First-principles data

formula, symmetry, functional, a-axis lattice constant [Å], unit-cell edge length c [Å], measured
U3Si, I4/mcm, BEEF-vdW, 6.019, 8.573, "a = 6.029, c = 8.696 Å (tI16)"